Computed values

bare Al(111), ordered monolayer of the amine C12H27N (R-NH2 → RNH2*, R = dodecyl), 4.15 molecules per nm², 2 per cell
functional: rev-vdW-DF2
remark: not checked against measurements; a thicker slab binds a little more weakly
per-molecule reaction energy ΔEr (from the uncoated surface and gaseous reactant, ΔEr < 0 favorable): -1.57 eV
reaction energy per unit area relative to the uncoated surface and gas-phase molecules (negative = favorable): -6.5 eV/nm²